First-principles data

| compound | symmetry | system | method | remark | result |
|---|---|---|---|---|---|
| Y3MgAgAu2In2 | Amm2, orthorhombic | - | r2SCAN | - | field gradient Vzz (Au) 22.6 ×10²¹ V/m²; field gradient's asymmetry (Au) 0.48; quadrupole coupling size (Au) 299 MHz; highest NQR line (Au) 155 MHz |
| Gd2W4O15 | P2_1/c, monoclinic | at a temperature of 300 K | r2SCAN | - | frequency below which heat is carried in 100 nm grains (90%) 161 cm-1 |
| La5V3O7S6 | Pmmn, orthorhombic | - | r2SCAN | - | electrons per atom (filled shells, La 5d) 1.2; band centre from the Fermi level (filled shells, La 5d) -4.33 eV; electrons per atom (filled shells, La 4f) 0.2; band centre from the Fermi level (filled shells, La 4f) -3.38 eV; electrons per atom (filled shells, V 3d) 3.2; band centre from the Fermi level (filled shells, V 3d) -3.34 eV |
| Rh2AuSn2 | P4/mbm, tetragonal | - | r2SCAN | - | field gradient's asymmetry (Rh) 0.18; field gradient Vzz (Au) 17.5 ×10²¹ V/m²; field gradient's asymmetry (Au) 0.00; quadrupole coupling size (Au) 232 MHz; highest NQR line (Au) 116 MHz |
| AlInP2(001) [zincblende (100)] deposited on ZnSe(100), coincidence cell 2 | - | - | HSE06 | not checked against measurements | valence offset (film less substrate) -0.03 eV |
| Mg2ZnS3 | Cc, monoclinic | antisite Zn on the S sublattice, on the 4a site, fractional coordinates 0.38, 0.08, 0.13 | r²SCAN with HSE06 band edges | further charges may be stable | transition level above valence band (+4/+2) 0.49 eV |
| HfGe2O6 | C2/c, monoclinic | Al on the Hf site, under the most favorable growth conditions for the defect | r²SCAN with HSE06 band edges | - | formation energy with Fermi level at valence band top (charge 0) 2.32 eV; formation energy with Fermi level at valence band top (charge -1) 3.86 eV |
| CuFe2(AsO4)2(OH)2 | P-1, triclinic | at a temperature of 300 K | r²SCAN+U | - | four phonon percent of heat carrying phonons scattering 12; tunnelling percent of conductivity 7 |
| Na2IrAgH6 | P-3m1, trigonal | 193Ir Mössbauer spectroscopy | r2SCAN | - | quadrupole splitting (Ir) 1.87 mm/s; field gradient Vzz (Ir) 12.1 ×10²¹ V/m²; field gradient's asymmetry (Ir) 0.00 |
| monoclinic Co4Al13 | C2/m, monoclinic | - | r2SCAN | - | mean Bader charge (Co) -4.86 e; mean Bader charge (Al) 1.49 e |
| double perovskite Ba2DySbO6 | - | W on the Sb site, under the most favorable growth conditions for the defect | r²SCAN with HSE06 band edges | further charges may be stable | formation energy with Fermi level at valence band top (charge +1) -3.55 eV; formation energy with Fermi level at valence band top (charge 0) 0.55 eV; formation energy with Fermi level at valence band top (charge -1) 5.15 eV |
| V2Ru5Ir | Amm2 | 193Ir Mössbauer spectrum | r2SCAN | - | quadrupole splitting (Ir) -0.20 mm/s; field gradient Vzz (Ir) -1.27 ×10²¹ V/m²; field gradient's asymmetry (Ir) 0.24 |
| IrPSe | P2_1/c, monoclinic | - | r2SCAN | - | field gradient Vzz (Ir) 9.24 ×10²¹ V/m²; field gradient's asymmetry (Ir) 0.33; quadrupole coupling size (Ir) 182 MHz; highest NQR line (Ir) 92.8 MHz |
| CaNi2TeO6 | R3, rhombohedral | - | r2SCAN | - | Curie temperature 100 K; mean field temperature 164 K; Curie Weiss temperature -175 K; magnon bandwidth 44 meV |
| LiCrW2O8 | C2/c | - | r²SCAN+SOC | - | magnetic anisotropy constant 0.051 MJ/m³; magnetic anisotropy energy 0.041 meV per magnetic atom |
| ordered Ga0.5Al0.5PO4 | C2, monoclinic | at a temperature of 300 K | r2SCAN | - | lattice thermal conductivity 5.0 W/(m K); isotopically pure lattice thermal conductivity 5.0 W/(m K); lattice thermal conductivity in 100 nm grains 4.0 W/(m K); lattice thermal diffusivity 2.7 mm²/s; heat capacity weighted anharmonic linewidth percent of frequency 2.5 |